ordered Si0.5Ge1.5N2O (P1), (001) in-plane biaxial strain of +3% by evGW@r²SCAN → calculated smallest direct gap 5.783 eV